DFT results

compound  case  functional  remark  mixing energy relative to isostructural In₂TeSe and In₂TeS sheets [meV per atom]
ordered InTe₀.₅Se₀.₁₂₅S₀.₃₇₅  2D form  r²SCAN  doubtful: it includes the strain energy of another functional's geometry  -0.390